According to a mean-field microkinetic model on r²SCAN+rVV10//rev-vdW-DF2 (worse than guessing on published processes), thermal ALD of HfN on Hf/N-terminated HfN(100) from Hf(N(CH3)2)3Cp, then NH3, then H2 (doses: 10 Pa for 2 s then 100 Pa for 10 s then 100 Pa for 10 s, with 5 s purges) (remark: this model missed its lab check; the model lacks some of a nitride's states, so a lack of growth may be false; growth from the precursor alone may be false; the model has no sink for the precursor's carbon, so any that stays limits growth; saturation is unsure, as dense layers rebuild the surface; no growth of HfN; that may be false, as this functional puts deposition too far uphill) has a net Hf gain per ALD cycle at a substrate temperature of 100 °C of 0.00 atoms/nm², a net N gain per ALD cycle at a substrate temperature of 100 °C of 0.00 atoms/nm², a net Hf gain per ALD cycle at a substrate temperature of 200 °C of 0.00 atoms/nm² and a net N gain per ALD cycle at a substrate temperature of 200 °C of 0.00 atoms/nm².
At the level of a mean-field microkinetic model on r²SCAN+rVV10//rev-vdW-DF2 (worse than guessing on published processes), thermal ALD of HfSi on Si-terminated HfSi(210) (axes b < c < a) from Hf(CH3O)(MeCp)2(CH3), then Si2H6 (doses: 10 Pa for 2 s then 100 Pa for 10 s, with 5 s purges) (remark: this model missed its lab check; the model has no sink for the precursor's carbon, so any that stays limits growth; no growth of HfSi, with solid SiC favoured; that may be false, as this functional puts deposition too far uphill) shows a net Hf gain per ALD cycle at a substrate temperature of 200 °C of 0.00 atoms/nm², a net Si gain per ALD cycle at a substrate temperature of 200 °C of 0.00 atoms/nm², a net Hf gain per ALD cycle at a substrate temperature of 300 °C of 0.00 atoms/nm², a net Si gain per ALD cycle at a substrate temperature of 300 °C of 0.00 atoms/nm², a net Hf gain per ALD cycle at a substrate temperature of 400 °C of 0.00 atoms/nm² and a net Si gain per ALD cycle at a substrate temperature of 400 °C of 0.00 atoms/nm².